Calculated properties

## Pca2_1 HfO2 (101) slab in vacuum (6 cation layers), P ∥ c, 1×2 cell, 1 O²⁻ moved (P− face → P+ face) per 73 Å²
one-shot HSE06 on r2SCAN+rVV10 orbitals and geometries results
remark: this method missed its lab check; the k-mesh can miss a band edge
ionisation energy from the bulk band edge (polarisation's positive face): 7.77 eV
depth of the bulk valence band maximum below the vacuum level of the negative polar face: 7.50 eV

## M-phase (P21/c) ZrO2 (001) film with 6 layers of metal ions and vacuum on both sides, clean surface
one-shot HSE06 on r2SCAN+rVV10 orbitals and geometries results
remark: this method missed its lab check; the k-mesh can miss a band edge
ionization energy from the bulk VBM averaged over both surfaces: 8.35 eV

## free-standing Hf0.5Zr0.5O2 slab (parent phase: tetragonal P42/nmc, orientation: (110), cation layers: 8), indices based on a 3.6 × 3.6 × 5.2 Å unit cell, alternating Hf/Zr layers, 2 substitution(s) of 2 F for one O per 26 Å² on each side
one-shot HSE06 on r2SCAN+rVV10 orbitals and geometries results
remark: this method missed its lab check; it may have no barrier to the lower form; only metastable; the k-mesh can miss a band edge
ionization energy from the bulk VBM at the surface with the higher vacuum level: 8.98 eV
bulk-based ionization potential (IP) of the surface with lower E_vac: 8.90 eV